First-principles data

Sr2Cu2ZnO2Se2 in I4/mmm
functional: r2SCAN shifted to the HSE06 gap
refractive index at long wavelengths: 2.46
electronic permittivity: 6.04
refractive index at 589 nm: 2.66
birefringence at long wavelengths: 0.024
birefringence at 589 nm: 0.007
onset of direct absorption at 1 per μm: 2.02 eV

AcO<sub>6</sub>SbZr in #163
functional: r2SCAN shifted to the HSE06 gap
refractive index at long wavelengths: 1.89
electronic permittivity: 3.57
refractive index at 589 nm: 1.92
birefringence at long wavelengths: 0.060
birefringence at 589 nm: 0.065
Abbe number: 44

BiMg2O2(AsO4) in Cmcm
functional: r2SCAN shifted to the HSE06 gap + SOC
refractive index at long wavelengths: 1.88
electronic permittivity: 3.55
refractive index at 589 nm: 1.92
birefringence at long wavelengths: 0.089
birefringence at 589 nm: 0.104
Abbe number: 30

Zn<sub>2</sub>P<sub>4</sub>O<sub>12</sub>·8H<sub>2</sub>O in #2
functional: r2SCAN shifted to the HSE06 gap
refractive index at long wavelengths: 1.52
electronic permittivity: 2.31
refractive index at 589 nm: 1.53
birefringence at long wavelengths: 0.029
birefringence at 589 nm: 0.030
Abbe number: 85

AsCa<sub>4</sub>ISe<sub>2</sub> in #10
functional: r2SCAN+rVV10 shifted to the HSE06 gap
refractive index at long wavelengths: 2.42
electronic permittivity: 5.86
refractive index at 589 nm: 2.65
birefringence at long wavelengths: 0.059
birefringence at 589 nm: 0.189
onset of direct absorption at 1 per μm: 1.71 eV

TiTaO4 in Pc
functional: r2SCAN+U shifted to the HSE06 gap
refractive index at long wavelengths: 2.22
electronic permittivity: 4.94
refractive index at 589 nm: 2.35
birefringence at long wavelengths: 0.090
birefringence at 589 nm: 0.121
onset of direct absorption at 1 per μm: 2.51 eV

OS<sub>3</sub>Zr<sub>2</sub> in #12
functional: r2SCAN shifted to the HSE06 gap
refractive index at long wavelengths: 2.76
electronic permittivity: 7.61
refractive index at 589 nm: 3.13
birefringence at long wavelengths: 0.207
birefringence at 589 nm: 0.420
onset of direct absorption at 1 per μm: 2.19 eV

Li<sub>8</sub>NNaSe<sub>3</sub> in #221
functional: r2SCAN shifted to the HSE06 gap
refractive index at long wavelengths: 2.08
electronic permittivity: 4.33
refractive index at 589 nm: 2.16
Abbe number: 18
onset of direct absorption at 1 per μm: 3.74 eV
calculated onset above band gap: 0.57 eV

CsPbCl<sub>5</sub> (cesium lead chloride) in #71
functional: r2SCAN+rVV10 shifted to the HSE06 gap
refractive index at long wavelengths: 1.92
electronic permittivity: 3.69
refractive index at 589 nm: 2.07
birefringence at long wavelengths: 0.076
birefringence at 589 nm: 0.055
onset of direct absorption at 1 per μm: 2.51 eV

K<sub>4</sub>PbF<sub>6</sub> (potassium lead fluoride) in #167
functional: r2SCAN shifted to the HSE06 gap + SOC
refractive index at long wavelengths: 1.53
electronic permittivity: 2.33
refractive index at 589 nm: 1.54
birefringence at long wavelengths: 0.011
birefringence at 589 nm: 0.011
Abbe number: 38

Ca<sub>2</sub>O<sub>10</sub>Si<sub>2</sub>TiZr in #2
functional: r2SCAN shifted to the HSE06 gap
refractive index at long wavelengths: 1.86
electronic permittivity: 3.46
refractive index at 589 nm: 1.89
birefringence at long wavelengths: 0.125
birefringence at 589 nm: 0.140
Abbe number: 36

LaP5O14 in P21/c
functional: r2SCAN shifted to the HSE06 gap
refractive index at long wavelengths: 1.59
electronic permittivity: 2.54
refractive index at 589 nm: 1.60
birefringence at long wavelengths: 0.021
birefringence at 589 nm: 0.022
Abbe number: 81

Tl6PbBr8 in R-3
functional: r2SCAN+rVV10 shifted to the HSE06 gap
refractive index at long wavelengths: 2.22
electronic permittivity: 4.93
refractive index at 589 nm: 2.34
birefringence at long wavelengths: 0.007
birefringence at 589 nm: 0.014
Abbe number: 13

Sr<sub>4</sub>GaRuO<sub>8</sub> (strontium gallium ruthenium oxide) in #65
functional: r2SCAN shifted to the HSE06 gap
refractive index at long wavelengths: 2.12
electronic permittivity: 4.51
refractive index at 589 nm: 2.24
birefringence at long wavelengths: 0.051
birefringence at 589 nm: 0.097
Abbe number: 9.5

Sb2O2S in P21/m
functional: r2SCAN+rVV10 shifted to the HSE06 gap
refractive index at long wavelengths: 2.38
electronic permittivity: 5.65
refractive index at 589 nm: 2.53
birefringence at long wavelengths: 0.406
birefringence at 589 nm: 0.483
Abbe number: 12

C<sub>11</sub>H<sub>23</sub>FeN<sub>2</sub>SSi<sub>2</sub> in #2
functional: r2SCAN+rVV10 shifted to the HSE06 gap
refractive index at long wavelengths: 1.74
electronic permittivity: 3.03
refractive index at 589 nm: 1.79
birefringence at long wavelengths: 0.133
birefringence at 589 nm: 0.156
Abbe number: 17